Task: estimate the B3LYP-D4/C-PCM result for the INT3 species formed when aqueous HF2⁻ cleaves the Sc-O bond of the Sc2O3 cluster model Sc(OH)F(H2O)-OSc(OH)2(H2O) (3 further explicit waters, etchant at 1 mol/L, a path on which the metal first binds the new group; at this point: with the bond whole and a new group other than water on the metal).
Answer: Sc–O distance to the leaving group 2.339 Å

Q: What does ωB97X-D3(BJ) give for the gas-phase protolysis Sc(Me-amd)Cp2 + HCOOH → Sc(HCOO)Cp2 + HMe-amd (HMe-amd: N,N'-dimethylacetamidine, Me-amd: N,N'-dimethylacetamidinate)?
A: The distance between the newly bonded Sc and O atoms in the first product is 2.19 Å, the MBO of the newly formed Sc–O bond in product 1 is 1.07, the Hirshfeld partial charge on the Sc atom of the first product is 0.45 e, the d(H–N) of the new bond in the second product is 1.00 Å and the H–N Mayer bond order in the second product (new bond) is 0.97.

Q: What does B3LYP-D4/C-PCM give for the first transition state in the aqueous cleavage of the Sc-O bond of Sc(OH)2(H2O)-OSi(OH)3 (a cluster model of a silicate of Sc) by F⁻ (3 further explicit waters, etchant at 1 mol/L, a path on which the metal first binds the new group; at this point: Sc-F forms)?
A: The Sc–O distance to the leaving group is 2.049 Å, the magnitude of the imaginary frequency ν‡ is 87 cm-1, the Sc-F distance (forming bond) is 2.927 Å and the angle θ between the incipient bond and the bond to the leaving group (LG) is 78 deg.